DFT results

With harmonic transition-state theory on r2SCAN+rVV10//rev-vdW-DF2, we obtain for CH3CH2CH2CH2(ads) → CH3CH2CHCH2(ads) + H(ads) on the Ru(10-15) surface (remark: the same calculation in rev-vdW-DF2 missed its lab check on barriers) a log10 of the forward rate constant in s⁻¹ (200 °C) of 13.0, a log10 of the forward rate constant in s⁻¹ (300 °C) of 13.1, a log10 of the forward rate constant in s⁻¹ (400 °C) of 13.1 and a log10 of the backward rate constant in s⁻¹ (300 °C, per site at unit coverages) of 5.9.
Calculations on a Ga atom (bonded to 4 O; 3.98 Å from the defect) at interstitial H (charge -1; as H on metal; nearest metals In at 1.9 Å, In at 2.0 Å, Ga at 2.6 Å, Ga at 3.1 Å and In at 3.1 Å) in amorphous In-Ga-Zn oxide (In:Ga:Zn = 2:2:1) with HSE06 on r2SCAN geometries (remark: such values missed their lab check; a learned potential made the glass; usually not the lowest form at this charge) yield a quadrupole coupling C_Q of ⁷¹Ga of -13.5 MHz.
Calculations on atomic boron adsorbed on rhodium (211) with rev-vdW-DF2 (remark: this method missed its lab check) yield a formation energy (against BH3(g) and H2(g)) of -2.14 eV.
With r2SCAN-D4//ωB97X-D3(BJ), we obtain for the gas-phase dissociation Si(vinyl)2 → Si(vinyl) + C2H3 (remark: not checked against measurements) a bond dissociation energy at 0 K of 3.32 eV.